A neutral missing cadmium atom (site 4 of 5) in Cd5ZnSTe5 [P3m1, no. 156] (36-site supercell) was studied in DFT-r2SCAN (remark: doubtful: the moment doesn't fit the electron count, so bands are partly filled on this k-mesh), where its net spin moment of the cell equals 0.720 μB and its largest spin moment on one atom equals 0.070 μB.

CaLa3Se4 [Cmmm, no. 65] was studied in DFT-r2SCAN, where its lattice constant a equals 8.618 Å, its lattice constant b equals 12.13 Å and its lattice constant c equals 4.272 Å.

Within DD-RSH-CAM, Sc2PbHfO6 [R3, no. 146] is found to have a calculated widest gap near the Fermi level of 5.022 eV and a calculated gap between filled and empty levels of 5.022 eV.

Within r2SCAN+SOC, a Mo3IrPt2(001) slab [P2/m, no. 10] (slab thickness = 13.3 Å) is found to have a density of states within about 0.2 eV of the Fermi level of 0.674 states/eV per atom.

IrSn2 [Fm-3m, no. 225] was studied in LDA (VWN), where its density of states within about 0.4 eV of the Fermi level equals 0.458 states/eV per atom.

A phosphorus dopant on an oxygen site in BaAlBO3F2 [P-62c, no. 190] (1 out of 18) was studied in optPBE-vdW (remark: doubtful: it includes the strain energy of another functional's geometry), where its substitution energy equals 7.88 eV.

Pd4Si [Fdd2, no. 43] was studied in HSE12s, where its density of states within about 0.4 eV of the Fermi level equals 0.308 states/eV per atom.

NiSn4 [Ccce] was studied in DFT-PBEsol, where its density of states within about 0.4 eV of the Fermi level equals 0.416 states/eV per atom.

A neutral missing zinc atom in Y3Rh2AuZn3 [P31m, no. 157] (27-site supercell) was studied in DFT-r2SCAN, where its mean outward shift of the defect site's first shell of neighbours equals 0.007 Å and its largest shift of a host atom equals 0.148 Å.

Within HISS, a TiGeN2O(010) slab [Cc, no. 9] (slab thickness = 12.0 Å) is found to have an ionization energy of 6.53 eV.

Within DFT-r2SCAN, Ge substituting for Al in Nb4AlC2P [P-6m2] (1 in 4) is found to have a lattice constant a of 3.228 Å, a lattice constant c of 12.54 Å, a mean distance from the doped site to its 12 nearest neighbours of 3.031 Å and a change in volume per atom of -0.270 %.

Within DFT-r2SCAN, Rh6CuAg7 [Amm2, no. 38] is found to have a magnetic moment of 0.08 μB per atom.

Within DFT-r2SCAN, a SrPt2Ge(10-10) slab [P6_3/mmc, no. 194] (slab thickness = 3.8 Å) is found to have a work function of 4.48 eV.

Within r2SCAN0, LaYO3 [P6/mmm] is found to have a calculated widest gap near the Fermi level of 4.168 eV and a calculated gap between filled and empty levels of 4.168 eV.

A tungsten dopant on a chromium site in A15 Cr3Ge (1 out of 24) was studied in DFT-r2SCAN, where its lattice constant a equals 4.568 Å, its mean distance from the doped site to its 14 nearest neighbours equals 2.681 Å and its change in volume per atom equals 1.435 %.

A nickel dopant on a silicon site in strontium metasilicate [Pm-3m, no. 221] (1 out of 8) was studied in DFT-r2SCAN (remark: doubtful: the moment doesn't fit the electron count, so bands are partly filled on this k-mesh), where its calculated widest gap near the Fermi level equals 2.563 eV and its calculated gap between filled and empty levels equals 0.000 eV.

Within DFT-HSE06, Cd substituting for Ag in PtAgF4 [Fmmm] (1 in 4) (remark: doubtful: it relaxed to a cell whose proportions differ from the given one's by over 8%) is found to have a density of states within about 0.4 eV of the Fermi level of 0.229 states/eV per atom.

BiSb3TeS5 [Pm, no. 6] was studied in DFT-PBEsol, where its formation energy equals -0.25 eV per atom.

Within DFT-r2SCAN, an Au2GaSn2(010) slab [Cmc2_1, no. 36] (slab thickness = 6.5 Å) is found to have a surface energy of 0.61 J/m².

a Fe2ZnAl(100) slab [I-4m2, no. 119] (slab thickness = 3.6 Å) was studied in DFT-r2SCAN, where its mean distance to the nearest neighbour equals 2.441 Å, its distance between the film's outermost nuclei equals 3.383 Å and its shortest distance between two atoms equals 2.361 Å.

Within DFT-r2SCAN, a neutral cadmium-on-tellurium antisite defect in wurtzite cadmium(II) telluride [P6_3mc, no. 186] (36-site supercell) is found to have a mean outward shift of the defect site's first shell of neighbours of 0.013 Å and a largest shift of a host atom of 0.097 Å.

Within OFR2, Ta3Te4 [P6_3/m, no. 176] is found to have a density of states within about 0.4 eV of the Fermi level of 0.411 states/eV per atom.

Li substituting for Ag (next to 4 Ag and 12 Au) in SrAu8Ag3 [Cm] (11.1% Li) was studied in DFT-r2SCAN, where its density of states within about 0.4 eV of the Fermi level equals 0.231 states/eV per atom.

The (100) surface of Sr4Sb2O [I4mm] (4.9 Å film) was studied in SCAN+rVV10 (remark: doubtful: it includes the strain energy of another functional's geometry), where its surface energy equals 0.70 J/m².